{"formula": "BaBO3", "sg": "P1", "xc": "r2SCAN meta-GGA", "distance from boron to the furthest atom in its first coordination sphere [angstrom]": 1.451}
{"formula": "CrB-type NbB", "sg": "Cmcm", "case": "-0.8% biaxial strain in the (001) plane", "xc": "r2SCAN meta-GGA", "distance from boron to the furthest atom in its first coordination sphere [angstrom]": 1.891, "strain perpendicular to the (001) plane [%]": 0.418}
{"formula": "B5N3PAs", "sg": "Imm2", "case": "at 6 GPa", "xc": "r2SCAN meta-GGA", "distance from boron to the furthest atom in its first coordination sphere [angstrom]": 1.923, "ΔV/V [%]": -2.258}
{"formula": "AlBAsSb", "sg": "No. 25", "case": "+1.5% strain applied along the [001] axis", "xc": "r2SCAN meta-GGA", "distance from boron to the furthest atom in its first coordination sphere [angstrom]": 2.317, "average strain perpendicular to the loading direction [%]": -0.410}
{"formula": "AlBP2", "sg": "Pmn21", "case": "+1.5% uniaxial strain along [100]", "xc": "r2SCAN meta-GGA", "distance from boron to the furthest atom in its first coordination sphere [angstrom]": 2.103, "average strain perpendicular to the loading direction [%]": -0.196}
{"formula": "orthorhombic RuB2", "case": "biaxially strained by -1% in the (100) plane", "xc": "r2SCAN meta-GGA", "distance from boron to the furthest atom in its first coordination sphere [angstrom]": 1.875, "strain perpendicular to the (100) plane [%]": 0.765}
{"formula": "AlB2N3", "sg": "No. 8", "case": "biaxially strained by +1% in the (001) plane", "xc": "r²SCAN+rVV10", "distance from boron to the furthest atom in its first coordination sphere [angstrom]": 1.493, "strain perpendicular to the (001) plane [%]": -0.236}
{"formula": "orthorhombic OsB2", "sg": "Pmmn", "case": "at 1.5 GPa", "xc": "r2SCAN meta-GGA", "distance from boron to the furthest atom in its first coordination sphere [angstrom]": 1.898, "ΔV/V [%]": -0.463}
{"formula": "B3NP2", "sg": "No. 44", "case": "-1.5% strain applied along the [010] axis", "xc": "r2SCAN meta-GGA", "distance from boron to the furthest atom in its first coordination sphere [angstrom]": 1.743, "average strain perpendicular to the loading direction [%]": 0.194}